- bare Mo(110) surface relative to amorphous SiO2 with 4.1 OH nm⁻², initial uptake of Mo(CO)6 after the inhibitor butanal (100 Pa; a full layer wherever it stays), P_prec = 10 Pa: transition-state theory on r2SCAN+rVV10 (no better than guessing on published processes) (remark: this method missed its lab check on sticking probabilities; first steps on ideal surfaces, not a film's selectivity; one patch of a glass that a learned potential made; the slab has a lower form; this approach missed its lab check on selectivity; uptake on Mo(110) may be too low) log10 of the uptake rate on Mo(110) over that on SiO2 (150 °C) -41.6, log10 of the uptake rate on Mo(110) over that on SiO2 (250 °C) -34.2, log10 of the uptake rate on Mo(110) over that on SiO2 (350 °C) -29.2